DFT results

crystal  symmetry  case  theory  remark  result
gaseous Ru(allyl)  -  name: (allyl)ruthenium  ωB97M-V//ωB97X-D3(BJ)  not checked against measurements  IP_vert 6.62 eV; IP_ad 6.49 eV
reaction NbF<sub>2</sub>Cl<sub>3</sub>(g) → NbF<sub>2</sub>Cl<sub>2</sub>(g) + Cl(g)  -  -  ωB97M-V//ωB97X-D3(BJ)  not checked against measurements  bond dissociation energy (BDE) at 0 K 3.11 eV
interstitial B at the Σ3 (112)[1-10] symmetric tilt grain boundary in CsCl-type RuAl  -  4.59 solute atoms per nm²  r2SCAN + Landauer transport  this method missed its lab check on pure metals' clean boundaries; may not be converged  added area-specific resistance vs. the undoped boundary 0.861 fΩ m²; RA product 1.52 fΩ m²; mean electron reflection probability 67.5 %; ballistic Landauer conductance per unit area 0.4449 ×10¹⁵ S/m²
CH<sub>3</sub>CHCH* → CH<sub>3</sub>CCH* + H* on Cu(111)  -  -  rev-vdW-DF2  not checked against measurements  reaction energy relative to isolated adsorbed species, without coadsorbate interactions 0.10 eV
SiH<sub>2</sub>N(CH<sub>3</sub>)<sub>2</sub>* → N(CH<sub>3</sub>)<sub>2</sub>* + SiH<sub>2</sub>* on Si-terminated Mo<sub>5</sub>Si<sub>3</sub>(110)  -  -  optB88-vdW//rev-vdW-DF2  the same calculation in rev-vdW-DF2 missed its lab check  barrier height from the adsorbed reactant to the transition state 0.89 eV
hydroxylated monoclinic ZrO2(-111), with 4.5 bridging OH per nm²  -  reaction C3H9Si* + H2O → C3H10OSi + H* at a full inhibitor layer of (dimethylamino)trimethylsilane (bound by SiMe3(NMe2) + H* → SiC3H9* + C2H7N; 3.0 per nm²), 1.33 nm² cell  ωB97M-V//r2SCAN+rVV10  r2SCAN+rVV10 missed its lab check on layers' densities and losses  energy change of reaction from isolated reactants to adsorbed products -0.24 eV; ΔE<sub>r</sub> for non-interacting reactants going to non-interacting products 0.83 eV; gaseous product desorption energy 1.07 eV
Si(110) with adsorbed H covering the rest of the surface  -  band of the twist of SiH2 bonded to C and Si (mixed with the rock of CH3 bonded to Si; bend of SiH bonded to three Si; one mode per cell) at the reacting site after the step SiH3CH3(g) → SiH2CH3* + H* (at two bonded surface atoms (bare Si and bare Si)), 1.3 nm² surface cell  DFT (PBEsol)  the product may have lower forms  band position (harmonic approximation) 579 cm-1
the reaction cyclo[CH(SiH3)CHCHCHCH]* → cyclo[CH(SiH2)CHCHCHCH]* + H* on Ru/Si-terminated CsCl-type RuSi(110)  -  -  r2SCAN+rVV10//rev-vdW-DF2  the same calculation in rev-vdW-DF2 missed its lab check; it probably has a faster way to split  barrier height from the adsorbed reactant to the transition state 0.33 eV; TS energy vs. gas-phase reactant -2.37 eV
wurtzite AlN co-doped with Zn (12.5% of cation sites) and W (4.17% of cation sites)  -  zero stress, one Al<sub>40</sub>Zn<sub>6</sub>W<sub>2</sub>N<sub>48</sub> special quasirandom structure (SQS)  r2SCAN+rVV10  this method missed its lab check  electromechanical coupling coefficient k_t² 7.1 %
the Σ11 (554)/(-1-18)[1-10] asymmetric tilt grain boundary in bcc Mo  -  -  PBEsol + Landauer transport  the same calculation in r2SCAN missed its lab check  RA product 1.04 fΩ m²; mean electron reflection probability for incidence from the (554) grain 56.3 %; mean electron reflection probability for incidence from the (-1-18) grain 57.1 %; ballistic Landauer conductance per unit area 0.5471 ×10¹⁵ S/m²
gaseous CoMe(CO)3⁺  -  doublet, cation of: tricarbonyl(methyl)cobalt  r2SCAN-D4//ωB97X-D3(BJ)  -  E<sub>el</sub>(quartet) − E<sub>el</sub>(doublet) 0.67 eV
zinc selenide (ZnSe)  F-43m  1/2[1-10](111) slip, glide-type plane, not shuffle  LDA on r2SCAN geometries  not checked against measurements  unstable stacking fault energy γ<sub>usf</sub> with in-plane relaxation also allowed 820 mJ/m²
rutile cell of 8 TiO<sub>2</sub> formula units with 2 Ti replaced with Lu and 1 O atom removed  -  minimum-energy arrangement among those tried, cell and ions relaxed to zero stress, Imm2, a ≤ b along the undistorted rutile axes  r2SCAN+rVV10  this method missed its lab check; undoped rutile TiO2 comes out much too soft  soft phonon frequency for polarization along a 224 cm-1; ω<sub>soft</sub> (E ∥ b) 224 cm-1; soft TO mode frequency for E ∥ c 130 cm-1; soft-mode share of the a-axis lattice permittivity 0.31; Δε<sub>soft</sub>/ε<sub>ion</sub> along b 0.31; proportion of the ionic dielectric response along c arising from the soft phonon 0.14
c-boron nitride  -  C<sub>N</sub> defect, charge 0, spin 1/2, about C3v symmetry, nucleus: B with 4 N at 1.56 Å, 3.88 Å from the atom with the most spin, mean of 3 alike  r2SCAN on HSE06 geometries  -  C<sub>Q</sub>(¹¹B) -0.10 MHz; Voronoi spin population of the atom 0.004 electrons
Al on Ga's site with added H near the interface of amorphous SiO<sub>2</sub> on amorphous InGaZnO<sub>4</sub> (model 2)  -  in the amorphous InGaZnO<sub>4</sub>, 4.1 Å away from interface 1  HSE06 hybrid DFT  one site in one model; not checked against measurements  binding energy relative to interstitial H 5.0 Å into amorphous InGaZnO<sub>4</sub>, bound positive, Fermi level at the amorphous InGaZnO<sub>4</sub> valence band edge 0.20 eV; E<sub>B</sub>, positive when bound, relative to interstitial H 5.0 Å deep in amorphous InGaZnO<sub>4</sub>, E<sub>F</sub> at the centre of the amorphous InGaZnO<sub>4</sub> gap 0.20 eV; H binding energy relative to interstitial H 5.0 Å into a-InGaZnO<sub>4</sub>, positive if bound, E<sub>F</sub> at the CBM of a-InGaZnO<sub>4</sub> 0.20 eV
β-silicon nitride  P6<sub>3</sub>/m  C<sub>Si</sub>–V<sub>N</sub> pair, charge -2, spin 1/2, on the N site with 3 Si at a mean 1.74 Å, about C1 symmetry, nucleus: Si with 3 N at 1.80 to 2.03 Å and 1 C at 1.97 Å, 1.97 Å from the atom with the most spin  HSE06 hybrid DFT  -  Voronoi spin population of the atom 0.019 electrons; l = 0 projected spin population in the atom's PAW sphere 0.003 electrons; p-orbital spin population in the atom's PAW sphere -0.005 electrons; atomic d spin population ρ<sub>d</sub> (PAW sphere) 0.005 electrons
NbSi2  P6222  W on Si's site  LAK + defect scattering theory  not checked against measurements  direction-averaged residual resistivity per atomic percent in the dilute limit 65.1 μΩ cm per at.%
clean platinum (111) surface  -  reaction HfCp2Cl2 → Hf(C5H5)2Cl* + Cl* (HfCp2Cl2 = dichlorobis(cyclopentadienyl)hafnium), surface cell area 1.07 nm²  RPBE//r2SCAN+rVV10  r2SCAN+rVV10 missed its lab check on barriers; its electronic state is in doubt; the saddle covers only part of the step; the saddle may be that of another motion  apparent activation energy relative to the separated reactants 1.37 eV
reaction SeHF(g) + e⁻ → SeH⁺(g) + F(g) + 2e⁻  -  -  CCSD(T)//ωB97X-D3(BJ)  not checked against measurements  thermochemical threshold at 0 K 13.02 eV
glassy InGaZnO<sub>4</sub>  -  O atom (neighbours Zn at 1.89 Å (which has 4 O), Zn at 2.03 Å (4 O), Zn at 2.04 Å (3 O), In at 2.45 Å (6 O); 2.59 Å from the defect) at an O vacancy (charge 0; the missing O was bonded to 1 In and 3 Zn; nearest metals Zn at 1.6 Å, Zn at 1.8 Å, In at 1.9 Å, Zn at 2.5 Å and Ga at 3.3 Å)  r2SCAN with a full core hole  such values missed their lab check; a learned potential made the glass  O K-edge absorption onset shift relative to the same atom without the defect -0.22 eV; shift in the center of gravity of the O K-edge absorption relative to the same atom without the defect -0.09 eV
•N≡Ga3 center near the Si<sub>3</sub>N<sub>4</sub> interface with polar GaN surfaces  -  0.8 Å into the GaN from interface 2, the N face, (000-1), of GaN against Si3N4, total charge 0, reaction: N-H + H′2 → N-H′ + HH′  RPBE + transition-state theory with a kT/h prefactor  one path at one site in one model; an end point may not be fully relaxed; more than one step, with one saddle converged; not checked against measurements  log10 of the ZPE-corrected reverse rate constant in s⁻¹ at 125 °C 7.2; log10 of the ZPE-corrected reverse rate constant in s⁻¹ at 400 °C 9.8
gaseous C2Cl4  -  name: tetrachloroethylene  ωB97M-V//ωB97X-D3(BJ)  -  IP_vert 9.32 eV; IP_ad 9.05 eV; electron affinity (adiabatic) 0.57 eV
wurtzite AlN co-doped with Ca (8.33% of cation sites) and Ti (8.33% of cation sites)  -  (0001) layer biaxially strained by 0%, one Al<sub>40</sub>Ca<sub>4</sub>Ti<sub>4</sub>N<sub>48</sub> quasirandom cell, no configurational averaging  r2SCAN+rVV10  -  mean q<sub>B</sub>(Al) 2.49 e; mean q<sub>B</sub>(Ca) 1.43 e; mean q<sub>B</sub>(Ti) 2.05 e; mean q<sub>B</sub>(N) -2.37 e
the gas-phase dissociative ionization e⁻ + FeH2(CO) → FeH(CO) + H⁺ + 2 e⁻  -  -  PBE0-D3(BJ)//ωB97X-D3(BJ)  not checked against measurements; a ground state's spin is unsure  thermochemical threshold at 0 K 15.32 eV